- SiO2(101) (α-cristobalite, single SiOH: 4.9 nm⁻²), surface O atom (bonded to Si, and to Ru of the adsorbate; 0.2 Å below the adsorbate-free surface's top heavy atom) beside the adsorbed product of the step O-Ru(C5H5)* + H2 → O-RuH* + CpH (earlier: RuCp2 binds at O-H and loses Cp as CpH), surface coverage 0.61 nm⁻²: r2SCAN on r2SCAN+rVV10 geometries (remark: the product may have lower forms) ground-state Bader charge of O -1.40 e, O Bader charge (core-hole state, incl. hole charge) -0.82 e